Calculated properties

1. trigonal ordered Zr0.5Ti1.5C (space group P-3m1), nitrogen at the carbon position (next to 6 Ti), 1 out of 12: DFT-PBEsol substitution energy E_sub -2.2 eV
2. NaHCN2 (space group Pbcm), Ga substituting for C, 1 in 8: DFT-PBEsol total magnetic moment per cell 1 Bohr magnetons, maximum local spin moment 0.459 Bohr magnetons
3. CrSbS3 (space group Pnma), P substituting for S (next to 2 Cr and 1 Sb), 1 in 24: GAM (remark: doubtful: it includes the strain energy of another functional's geometry) substitution energy E_sub 1.9 eV
4. La2NbIr4Ge3 (space group P-4m2), neutral La vacancy, 30-atom cell: BLYP average DOS within approximately ±0.4 eV of the Fermi level 0.634 states/eV per atom
5. Pt3Ag2, (0001)-oriented slab, thickness: approx. 12 Å: r2SCAN-L computed E_g 0.0 eV
6. rhombohedral Fe2Co2Al (space group R-3m), (0001) surface plane, 12.4 Å thick layer: DFT-r2SCAN computed E_g 0.0 eV
7. tetragonal Ti4NbCN4 (space group I4/mmm): DFT-PBEsol lowest zone-center optical phonon frequency (negative if imaginary) 146.8 cm-1
8. orthorhombic perovskite SmRhO3, (100) surface plane, 11.4 Å thick layer: DFT-PBEsol E_vac − E_F 4.5 eV
9. Mg4SnGeO8 (space group F-43m): DFT-HSE06 bulk elastic modulus 165 GPa
10. cubic Ca4Ir (space group Pm-3m), cobalt at the iridium position, 1 out of 8: DFT-PBEsol average DOS within approximately ±0.4 eV of the Fermi level 0.700 states/eV per atom
11. monoclinic ordered PbSnS1.5Se0.5 (space group Pm), aluminum at the tin position (next to 4 S and 2 Se), 1 out of 8: DFT-HSE06 (remark: doubtful: it includes the strain energy of another functional's geometry) substitution energy E_sub -0.5 eV
12. ZrCuGe (space group Pnma): PET-OMat-S (machine-learned potential) enthalpy of formation -0.6 eV per atom